DFT results

MS-PBEl predicts that the (100) surface of VPt2Pd6 (space group Fmmm) (5.8 Å film) has a workfunction of 4.76 eV.

B3PW91 gives the neutral Ga vacancy (V(Ga)) (site 1 of 2) in Ga2Mg3Si3N8 (space group P-4, #81) (32-atom cell) a theoretical largest spacing between adjacent energy levels near the Fermi level of 1.538 eV, a theoretical highest occupied to lowest unoccupied eigenvalue gap of 1.034 eV, a total spin magnetic moment of the cell of 3 μB and a maximum local spin moment of 0.473 μB.

DFT (PBEsol) gives Ga5P3As2 (space group C2, #5) a theoretical smallest direct gap of 1.245 eV. As measured, GaP0.6As0.4 (alloy, F-43m) has a smallest direct gap of 2.16 eV (polycrystal, 1e+17 carriers per cm³, 300 K, electroreflectance).

DFT (r2SCAN) gives the (11-20) surface of CdSnS2 (space group P63mc) (10.2 Å film) an electron affinity (EA) of 3.72 eV.

MS-B86bl gives BiMgBaH(101) surface (space group P4/nmm, #129) (8.4 Å film) (remark: doubtful: it includes the strain energy of another functional's geometry) a surface energy of 0.48 J/m^2.

hybrid DFT (HSE06) gives a (110) film of ZrNi2Ga (about 8 Å thick, with In for the outermost Ga) a theoretical energy band gap of 0.00 eV.

LAK gives a Lu-on-Mo substitution (Lu(Mo)) (site 1 of 2) in MoN (molybdenum mononitride) (space group P6_3/mmc, #194) (6.25% Lu) a D(E) averaged from about 0.4 eV below to about 0.4 eV above E_F of 0.371 states/eV per atom.

DFT (r2SCAN) predicts that a Hf-on-Zr substitution (Hf(Zr)) in Mo2Zr Laves phase (1 in 8) has a ΔE_sub of -0.10 eV.

DFT (PBEsol) gives Y2Se2Te (space group Immm, #71) a compression modulus of 41 GPa.

DFT (PBEsol) gives the (100) surface of PdIn (space group C2/m) (12.2 Å film) a D(E) averaged from about 0.2 eV below to about 0.2 eV above E_F of 0.476 states/eV per atom.

HSE12 gives a neutral N interstitial in TaFe4Zn (space group F-43m) (24-atom cell) a D(E) averaged from about 0.4 eV below to about 0.4 eV above E_F of 0.389 states/eV per atom, a spin polarization P close to the Fermi level of -25.02 %, a total spin magnetic moment of the cell of 37.36 μB and a maximum local spin moment of 3.035 μB.

hybrid DFT (HSE06) predicts that the (010) surface of Ca4AuSnN2 (space group Amm2) (8.7 Å film) has a theoretical energy band gap of 0.00 eV.

DFT (r2SCAN) gives the neutral Au vacancy (V(Au)) (next to 4 In and 2 Sb) in In3Au4Sb (space group I4/mmm, #139) (32-atom cell) (remark: doubtful) a D(E) averaged from about 0.4 eV below to about 0.4 eV above E_F of 0.338 states/eV per atom.

HSE06+D3(BJ) gives Mo4S5Te3 (space group Pm) a theoretical largest spacing between adjacent energy levels near the Fermi level of 0.979 eV and a theoretical highest occupied to lowest unoccupied eigenvalue gap of 0.979 eV.

hybrid DFT (HSE06) predicts that CuSr2P2O8(001) surface (space group C2/m, #12) (6.3 Å film) (remark: not the ground state) has a surface energy of 0.37 J/m^2.

r2SCAN+D3(BJ) predicts that a two-dimensional structure of Sn3S4Se2 (space group C2/m, #12) (2 layers) has a valence band maximum below the vacuum level of 6.44 eV.

DFT (r2SCAN) predicts that neutral interstitial O (O(i)) in Pd8Fe (space group I4/mmm, #139) (27-atom cell) has a D(E) averaged from about 0.4 eV below to about 0.4 eV above E_F of 0.870 states/eV per atom, a spin polarization P close to the Fermi level of -29.64 % and a maximum local spin moment of 3.533 μB.

r2SCAN+D3(BJ)+SOC predicts that the (10-11) surface of WN2 (space group P6422) (11.9 Å film) (remark: doubtful: it includes the strain energy of another functional's geometry) has a surface energy of 1.84 J/m^2.

hybrid DFT (HSE06) gives a Sn-on-Ga substitution (Sn(Ga)) in GaPtRh2Sc4 (space group R-3m, #166) (1 in 4) a ΔE_sub of 0.36 eV.

DFT (r2SCAN) gives Ca2Mg3Au2Ga (space group Cm) a unit cell dimension a of 10.45 angstrom, a unit-cell parameter b of 4.380 angstrom, a lattice parameter c of 7.930 angstrom, a theoretical density of 5.644 g/cc, an average nearest-neighbour interatomic distance of 2.807 angstrom and a conventional-cell β of 91.28 deg.

MACE-MPA-0 (machine-learned potential) predicts that Rh4IrV (space group Cmmm, #65) has a compression modulus of 281 GPa.

DFT (PBEsol) gives MoTa(100) surface (space group C2/m, #12) (15.9 Å film) (remark: doubtful) a D(E) averaged from about 0.2 eV below to about 0.2 eV above E_F of 0.704 states/eV per atom.

DFT (r2SCAN) gives the (010) surface plane of GaNbO4 (gallium orthoniobate) (space group P2/c, #13) (16.7 Å film) a valence band maximum below the vacuum level of 7.71 eV.

DFT (LDA) gives a neutral S-on-Te antisite (S(Te)) (next to 3 Bi) in Ge2Bi2STe4 (space group R3m, #160) (36-atom cell, from the pure elements) (remark: doubtful: it includes the strain energy of another functional's geometry) a defect formation enthalpy ΔH_f of -0.16 eV.